Simulation summary

At the r2SCAN level, AgAuLa (P-6m2, #187) shows an interband ε2 (0.5 eV) of 51, an interband ε2 (0.75 eV) of 46, an interband ε2 (1 eV) of 39, an interband ε2 (1.25 eV) of 35, an interband ε2 (1.5 eV) of 22 and an interband ε2 (2 eV) of 7.7. According to r2SCAN, Ag2Ge4Y3 (C2/m, #12) has an interband ε2 (3 eV) of 14 and an interband ε2 (5 eV) of 8.5. According to r2SCAN, CoPTeZr2 (P6_3/mmc, #194) has an interband ε2 (0.5 eV) of 11, an interband ε2 (0.75 eV) of 5.2, an interband ε2 (1 eV) of 4.4, an interband ε2 (1.25 eV) of 15, an interband ε2 (1.5 eV) of 18 and an interband ε2 (2 eV) of 14. According to r2SCAN, BNi3Sr (Imma, #74) has an interband ε2 (0.5 eV) of 32, an interband ε2 (0.75 eV) of 40, an interband ε2 (1 eV) of 39, an interband ε2 (1.25 eV) of 29, an interband ε2 (1.5 eV) of 26 and an interband ε2 (2 eV) of 19. At the r2SCAN level, Mn2CoPd (P4/mmm) shows an interband ε2 (0.5 eV) of 30, an interband ε2 (0.75 eV) of 26, an interband ε2 (1 eV) of 22, an interband ε2 (1.25 eV) of 19, an interband ε2 (1.5 eV) of 19 and an interband ε2 (2 eV) of 14. At the r2SCAN level, AgAu6Ba2Bi (C2/m, #12) shows an interband ε2 (0.5 eV) of 41, an interband ε2 (0.75 eV) of 29, an interband ε2 (1 eV) of 25, an interband ε2 (1.25 eV) of 29, an interband ε2 (1.5 eV) of 27 and an interband ε2 (2 eV) of 18. At the r2SCAN level, CrDy4Ga12 (Im-3m, #229) shows an interband ε2 (3 eV) of 19 and an interband ε2 (5 eV) of 8.1. According to r2SCAN+rVV10, PdSe3Te4Y8 (R-3m, #166) has an interband ε2 (0.5 eV) of 43, an interband ε2 (0.75 eV) of 38, an interband ε2 (1 eV) of 23, an interband ε2 (1.25 eV) of 12, an interband ε2 (1.5 eV) of 9.2 and an interband ε2 (2 eV) of 6.1.